Computed values

DFT-HSE06 run on double perovskite TaScSr2O6 (space group P21/c, #14), substitutional Li on the Sr site (LiSr) finished: (+1/-1) defect level above the top of the valence band = 0.80 eV, (+1/-1) defect level below the bottom of the conduction band = 4.30 eV
r2SCAN with HSE06 band edges run on orthorhombic Ba2BN2F (space group Pnma, #62), substitutional Be on the B site (BeB), under the most favorable growth conditions for the defect finished: formation energy (charge 0, Fermi level at VBM) = 1.90 eV, formation energy (charge -1, Fermi level at VBM) = 2.91 eV
DFT-r2SCAN run on cubic aluminum titanium nitride (AlTi3N4) (space group Pm-3m, #221), neutral N-site vacancy (VN), N-rich growth, Wyckoff site 1b at x = 0.5, y = 0.5, z = 0.5 finished: formation energy of the unrelaxed defect = 2.86 eV, total moment difference (final − initial) = 0.0 μ_B
r2SCAN with HSE06 band edges run on Ag2B2SeS3 (space group C2), N on Se's site finished: (0/-1) defect level above the top of the valence band = 0.18 eV, (0/-1) defect level below the bottom of the conduction band = 2.56 eV
DFT-r2SCAN run on θ-alumina (space group C2/m, #12), vacancy-H pair (V_O–H_i) (remark: the atom fills the vacancy) finished: (+3/+1) defect level above the top of the valence band = 0.94 eV, (+1/-1) defect level above the top of the valence band = 4.61 eV
r2SCAN+rVV10 with HSE06 band edges run on FeOCl-type titanium nitride iodide, substitutional Te on the I site (TeI) (remark: further charges may be stable) finished: no. of unpaired e⁻ (charge +3) = 0.00, no. of unpaired e⁻ (charge +2) = 1, no. of unpaired e⁻ (charge +1) = 0.00, no. of unpaired e⁻ (charge -1) = 0.00
r2SCAN+rVV10 run on monoclinic strontium palladium antimonide (Sr2PdSb2) (space group C2/m, #12), (2 0 -1) surface plane, Sb-terminated, with Sr beneath finished: direction-averaged surface stress (tensile positive) = 1.1 N/m
r2SCAN+rVV10 with HSE06 band edges run on zinc-blende cadmium telluride, substitutional F on the Te site (FTe) finished: (+1/-1) defect level above the top of the valence band = 1.14 eV, (+1/-1) defect level below the bottom of the conduction band = 0.43 eV
DFT-r2SCAN run on Zr6CON (space group P42nm), (001) surface, ending in Zr2N over Zr2C finished: WF = 3.0 eV
r2SCAN+rVV10 with HSE06 band edges run on monoclinic C14H8Cu2N6O (space group C2/c, #15), N-site vacancy (VN), 8f (0.13, 0.18, 0.13) finished: no. of unpaired e⁻ (charge 0) = 1, no. of unpaired e⁻ (charge -1) = 0.00
r2SCAN with HSE06 band edges run on Cu2InAlSe4 (space group I-4), Cu vacancy, site 2c at 0 0.5 0.25, in the growth that favours it most finished: defect formation enthalpy with the Fermi energy at midgap = -0.13 eV
DFT-r2SCAN run on tetragonal Zr-Mn-Rh compound ZrMnRh2 (space group P4/mmm, #123) finished: net magnetic moment μ = 1.2 μB/atom